clean (110)-oriented NiAl surface, surface Ni atom (bonded to 6 Al and 4 Ni, and to In of the adsorbate; 0.2 Å below the adsorbate-free surface's top heavy atom) beside intact adsorbed InCl3, θ = 1.08 nm⁻² by r²SCAN on r²SCAN+rVV10 geometries -> Bader charge of Ni (ground state) -1.88 e, Bader charge of Ni (with the core hole, counting its charge) -1.09 e